DFT results

According to BLYP, Cu1 Pd1 Ta4 [P4/mmm] has a calculated band gap Eg of 0.00 eV.